Simulation summary

[ωB97X-D3(BJ)] gaseous nHexNH2, name: hexylamine: Hirshfeld partial charge on the CH3 unit = 0.00 e, lowest sum of Hirshfeld atomic charges over one CH2 group = 0.00 e, highest Hirshfeld charge on any CH2 group = 0.04 e, Hirshfeld partial charge on the NH2 unit = -0.05 e
[ωB97X-D3(BJ)] gaseous CF3CH2CH3, name: 1,1,1-trifluoropropane: Hirshfeld partial charge on the CH3 unit = 0.03 e, Hirshfeld partial charge on the CH2 unit = 0.02 e, net Hirshfeld charge on the carbon atom carrying no hydrogen atoms = 0.20 e, Hirshfeld partial charge on each fluorine atom = -0.09 e